DFT results

LAK with a full core hole on r2SCAN geometries gives an O atom (neighbours Zn at 1.86 Å (which has 4 O), In at 2.08 Å (6 O), In at 2.08 Å (6 O)) in amorphous InGaZnO4 generated with a cooling rate of 270 K/ps (quenched, defect-free, sample ID 2, 1 eV broadening applied, energy calibrant: measured ZnO peak) (remark: not checked against measurements; a learned potential made the glass) a peak cross-section of the O K-edge absorption (1st of 2 peaks) of 0.97 Mb and a peak cross-section of the O K-edge absorption (2nd of 2 peaks) of 0.74 Mb.